DFT results

| Formula | Space group | System | Functional | Remark | Result |
|---|---|---|---|---|---|
| the Zr vacancy on Si-terminated C49 ZrSi2(021) | - | ideal cut | RPBE + transition-state theory with r2SCAN vibrations | the same calculation in r2SCAN missed its lab check on pure metals' adatoms; its lowest form is Si vacancy plus Si on Zr's site; a lower path may exist; a lower form of the defect may exist; may not be converged with the cell's size; another, rearranged cut of this plane is lower; this ideal face wouldn't be stable in equilibrium; an unusually large prefactor, for which the harmonic approximation is untested | log10 of the defect diffusion coefficient along [100] in cm²/s at 300 °C -23.2; log10(δD_s / cm³ s⁻¹) at 100 °C along [100], stoichiometric crystal -55.4; log10(δD_s / cm³ s⁻¹) at 300 °C along [100], stoichiometric crystal -38.8; log10(δD_s / cm³ s⁻¹) at 400 °C along [100], stoichiometric crystal -34.2 |
| surface reaction MoO2(a) → MoO(a) + O(a) on the Si termination of hexagonal MoSi2(10-11) | - | - | rev-vdW-DF2 | this method puts whole depositions too far uphill | energy change of the surface reaction, each species adsorbed on its own 0.34 eV |
| melt-quenched amorphous InGaZnO4 (quench rate 270 K/ps) | - | O atom (bonded to 1 In, 1 Ga and 1 Zn; 3.10 Å from the defect) at interstitial H (charge -1; as H on metal; nearest metals In at 1.8 Å, Zn at 2.0 Å, Zn at 2.5 Å, Ga at 3.2 Å and Zn at 3.2 Å) | r²SCAN | not checked against measurements; a learned potential made the glass; usually not the lowest form at this charge; includes a lasting rearrangement of the glass; without the cell's charged background, about 0.2 eV higher per unit of positive charge; with the core hole its sign may differ | initial-state O 1s core-level shift (CLS) from the mean O binding energy in the defect-free film -0.15 eV; O 1s BE shift (initial state only, same atom, defective minus pristine) -0.11 eV |
| a 3-layer stack of WSe2 in AbA BcB AbA stacking | - | sites lettered from the bottom, anions in capitals, doped by two symmetric gates, carriers at 300 K, atoms held fixed, steps are vacuum above minus below, each extrapolated to the plane midway between the outermost atoms | rev-vdW-DF2 | the same calculation in r2SCAN+rVV10 missed its lab check | potential step at an n-type carrier density of 3×10¹³ cm⁻² 0.0 mV |
| Ag | Fm-3m | freestanding nanowire (growth direction [110], diameter 0.48 nm), 3 atoms per repeat, 300 K, current along the wire | PBEsol on rescaled r2SCAN geometries | not checked against measurements | Sharvin conductance at a Fermi-level offset of -0.2 eV 2.94 G₀; Sharvin conductance at a Fermi-level offset of -0.1 eV 3.00 G₀; Sharvin conductance at a Fermi-level offset of +0.1 eV 3.00 G₀; Sharvin conductance at a Fermi-level offset of +0.2 eV 3.00 G₀ |
| initially bare TiN(100), then modified (N replaced by 3 F: 2.8 per nm²) | - | recoil ejection of F from the surface, kick along the outward normal to the F atom, which has 2 F-Ti bonds to the surface and is outermost, 0.71 nm² cell at 0 K | r²SCAN | not checked against measurements | E_removal (neutral F to infinite separation, unrelaxed) 6.75 eV |
| bare Ru(0001) | - | (dimethylamino)trimethylsilane adsorbed, 1.01 nm² cell | optB88-vdW//r2SCAN+rVV10 | not checked against measurements | molecular adsorption energy (negative if bound) -1.15 eV |
| Ba-doped monoclinic Hf0.5Zr0.5O2 (P21/c) with Ba on 3.12% of cation sites and charge-compensating vacancies on 1.56% of O sites | - | clamped to the polar phase's (001) plane at -3% biaxial strain, in its own lowest orientation, one quasi-random Zr16Hf15BaO63 cell | LDA | not checked against measurements | shortest axis of the pseudocubic unit cell 4.849 Å; b_pc (a_pc ≤ b_pc ≤ c_pc) 5.061 Å; length of the longest pseudocubic cell edge 5.357 Å |
| a 6-atom W cluster on bare TiC(100) | - | unreacted with the surface | r2SCAN+rVV10 | this method missed its lab check | energy of the heaped or upright form less the flat-lying form 1.20 eV |
| S at the Σ9 (221)[1-10] symmetric tilt grain boundary in fcc Ir | - | most stable site, one solute atom per 0.89 nm² | r²SCAN | - | closest S-Ir separation at the solute atom 2.28 Å; Bader partial charge of the S impurity atom -0.21 e; atomic volume of the S solute (Voronoi) 15.7 Å3 |
| gaseous RhF | - | name: rhodium monofluoride | r2SCAN-D4//ωB97X-D3(BJ) | the singlet is spin-contaminated, so the true gap may differ much; an electronic state is unsure | E_el(S = 0) − E_el(S = 1) 0.29 eV |
| fcc Al symmetric tilt Σ5 (210)/[001] GB with Cu solute | - | one solute atom per 0.89 nm² | PBEsol | the same calculation in r2SCAN missed its lab check | E_seg,min (from a bulk Al substitutional site, negative if bound) -0.61 eV |
| oxygen vacancy in amorphous In–Ga–Zn–O (In:Ga:Zn = 1:2:1) | - | mean over O sites bonded to 2 Ga + 2 Zn | r²SCAN | a learned potential made the glass; not checked against measurements | energy relative to the average O site, charge +2 -0.05 eV |
| gaseous SiH2 | - | name: silylene | PBE0-D3(BJ)//ωB97X-D3(BJ) | not checked against measurements | VEA 1.20 eV; VDE of the anion 1.22 eV |
| gas-phase dissociative ionization e⁻ + Ru(EtCp)(CO) → Ru(CO)⁺ + EtCp + 2 e⁻ | - | - | PBE0-D3(BJ)//ωB97X-D3(BJ) | not checked against measurements | thermochemical threshold at 0 K 11.08 eV |
| cubic Laves phase Cu2Mg | - | - | LAK | not checked against measurements | total Fermi surface area, summed over both spins 39.1 Å⁻²; average carrier speed at the Fermi level 9.71 ×10⁵ m/s; g(E_F), electronic density of states per atom at the Fermi level 0.386 states/(eV atom) |
| bare Rh(111) | - | N atom (bonded to H and 2 C, and to Rh of the surface) of intact adsorbed pyrrole, coverage 1.01 per nm² | PBEsol ΔSCF on r2SCAN+rVV10 geometries | its lab check passed, but had no case like this | binding energy of the N 1s photoemission line (zero at the Fermi level, calibrated using one measured line) 400.29 eV |
| Si(100)-(2×1), with one H on each dimer atom | - | etch step F2(g) → F (on a further Si) + F (on the site's own Sn and its neighbour Si), with the surface's Sn-Si parted (the first reaction of F2 near the Sn-Si back bond of (*Si)2(*SiH)SnH; Sn in place of the reacting Si atom), 1.18 nm² cell | RPBE//r2SCAN+rVV10 | not checked against measurements | ΔE_rxn from isolated reactants to product -5.31 eV |
| polar orthorhombic (Pca21) ZrO2 with Co on 6.25% of the cation sites and compensating vacancies on 3.12% of the O sites | - | stress-free, one quasi-random Zr30Co2O62 cell, uniform polarization reversal through the tetragonal structure | PBEsol | not checked against measurements | energy of the switched state referenced to the as-built state, dopants staying on the same sites 14.6 meV per formula unit; ferroelectric polarization P_s along c, half of the total reversal 2P_s 45.5 μC/cm² |
| amorphous In-Ga oxide (In:Ga = 3:1) | - | In atom (bonded to 5 O; to 7 O without the defect; 3.91 Å from the defect) at an O vacancy holding two H (charge +2; as one H on metal and a hydroxyl; the missing O was bonded to 1 In and 2 Ga; nearest metals In at 1.8 Å, Ga at 1.8 Å, Ga at 2.7 Å, Ga at 2.9 Å and Ga at 3.5 Å) | r²SCAN | such values missed their lab check, which had only other elements; a learned potential made the glass | ¹¹⁵In C_Q -220 MHz; asymmetry parameter η of the electric field gradient tensor 0.41 |
| oxygen vacancy in amorphous In–Ga–Zn–O (In:Ga:Zn = 1:4:1) | - | 174-atom sample no. 2, Fermi level at the conduction band minimum, against ½O2 | HSE06 (relaxed in HSE06) | a learned potential made the glass; not checked against measurements | E_f + E_m (lowest formation energy, long-range migration barrier), q = +2 4.24 eV |
| gaseous nPrSH | - | name: 1-propanethiol | r2SCAN-D4//ωB97X-D3(BJ) | - | IP_ad 8.89 eV |
| near-interfacial oxygen vacancy in the Al2O3/GaN(0001) system | - | 2.7 Å into the amorphous Al2O3 from interface 1, the Ga face, (0001), of GaN against Al2O3, at a site bonded to 3 Al, Fermi level at the VBM of GaN, against O2 molecules | r²SCAN | one site in one model; the carrier is trapped on other atoms nearby; not converged with the cell's size; not checked against measurements | formation energy, charge state +1 4.19 eV |
| overlayer of C6H6 on Si-terminated C49-TiSi2(021) (a < c < b setting) | - | 1.9 nm² cell | rev-vdW-DF2 | not checked against measurements | E_ads per adsorbate at 0.5 nm⁻² (average, negative = bound) -0.49 eV; E_ads per adsorbate at 1.1 nm⁻² (average, negative = bound) -0.49 eV; E_ads per adsorbate at 1.6 nm⁻² (average, negative = bound) -0.50 eV; E_ads per adsorbate at 2.1 nm⁻² (average, negative = bound) -0.49 eV |
| monoclinic P21/c phase of HfO2 with 12.5% of its cations replaced by cerium atoms grouped on neighbouring sites | - | stress-free, Hf28Ce4O64 cell | PBEsol | - | ε_r^S (static, mean) 20.3; lowest principal low-frequency permittivity at constant strain, electronic plus ionic 17.1; intermediate principal static dielectric constant (strain-clamped) 20.6; largest principal static dielectric constant at fixed strain 23.1 |
| Al5Y3O12 garnet | - | point defect N_i | r²SCAN | the spin is unsure; a lower state may be missing; this charge state isn't settled | local magnetic moment on the N atom in charge state +2, within its PAW sphere 0.55 μB; local magnetic moment on the N atom in charge state 0, within its PAW sphere 0.43 μB |
| an isolated pair of neutral Sc and W atoms | - | lowest electronic state found, positive if the W end is positive | scalar-relativistic r2SCAN | - | μ at 0.3 Å separation 1.94 D; μ at 0.35 Å separation 2.01 D; μ at 0.4 Å separation 1.50 D; μ at 0.45 Å separation 0.52 D; μ at 0.5 Å separation -0.73 D; μ at 0.6 Å separation -1.65 D |
| single He atom on a pristine freestanding hexagonal SiO2 bilayer | - | - | RPBE-D3(0) on r2SCAN+rVV10 geometries | r2SCAN+rVV10 missed its lab check on the few such cases measured; partly strain, at r2SCAN+rVV10's lattice constant | energy at the translocation transition state relative to the isolated gas species and membrane 0.116 eV; activation barrier E_a for the physisorbed species to penetrate the sheet 0.152 eV; barrier from the energy minimum inside the pore to the highest point along the translocation pathway 0.155 eV |
| amorphous GeSe2 | - | reaction Se-Se + HF → Se-F + H-Se of one molecule with one Se-Se bond, at one 2.41 Å bond picked for a low transition state and for a low product, with the attacked Se bonded to 1 Ge and 1 Se, and the leaving Se to 1 Ge and 1 Se at an angle of 86° to the bond, in the product | r2SCAN+rVV10 | a learned potential made the glass | interatomic distance between the attacked and leaving selenium atoms 3.56 Å; internuclear distance r between the attacked selenium and the fluorine of the attacking molecule 1.90 Å; r(F_mol···H_transferred) 4.26 Å; d(Se_leaving–H_transferred) 1.48 Å |
| zircon-type HfSiO4 | - | H_i–F_O pair, in its lowest form at each charge | HSE06 | the pair may not be bound; not checked against measurements | ΔE_f (q = +2, E_F = E_VBM) at a hydrostatic volume change ΔV/V_0 = -1.5% 81 meV; ΔE_f (q = +2, E_F = E_VBM) at a hydrostatic volume change ΔV/V_0 = +1.5% -81 meV; formation energy at -2% (001) biaxial strain relative to the unstrained crystal, charge state +2, Fermi level at the valence band maximum 106 meV; formation energy at +2% (001) biaxial strain relative to the unstrained crystal, charge state +2, Fermi level at the valence band maximum -97 meV; strain-induced shift in formation energy for the lowest-energy defect orientation, uniaxial stress along [100], -1% strain, q = +2, E_F = E_VBM 25 meV; strain-induced shift in formation energy for the lowest-energy defect orientation, uniaxial stress along [100], +1% strain, q = +2, E_F = E_VBM -28 meV |
| a-HfO2 surface at a coverage of 6.7 OH/nm² | - | band of the Hf-O stretch of OH bonded to Hf (3 modes per cell), 1.2 nm² cell | r2SCAN+rVV10 | such values missed their lab check in r2SCAN+rVV10; one small patch, and a learned potential made the glass | intensity-weighted mean harmonic frequency 556 cm⁻¹; harmonic vibrational frequency upon H-to-D isotopic substitution 540 cm⁻¹ |
| Mo(110), with half a layer of O in threefold hollows (2×1) | - | B atom (bonded to 4 H and B; 1.9 Å above the adsorbate-free surface's top heavy atom) of intact adsorbed B2H6, coverage 0.89 per nm² | PBEsol ΔSCF on r2SCAN+rVV10 geometries | its lab check passed, but had no case like this; at best metastable, as a reacted form is lower | binding energy of the B 1s photoemission line (zero at the Fermi level, calibrated using one measured line) 190.08 eV |